Compound, Space group, Case, Theory, Remark, Result
Y4AgZn, P4/mmm, "(110) surface, 10.0 Å film", LDA, doubtful: it includes the strain energy of another functional's geometry, surface energy per unit area 1.08 J/m²
In3GaSe3S, -, sheet, PBEsol, -, ionization potential (IP) 6.05 eV
tetragonal Cu4ZrS4, I-42m, -, r2SCAN, -, average volume per atom 18.4 Å^3/atom
ZrTiN, Pmmn, "(100) surface, 9.5 Å film", optB86b-vdW, doubtful: it includes the strain energy of another functional's geometry, surface energy per unit area 2.61 J/m²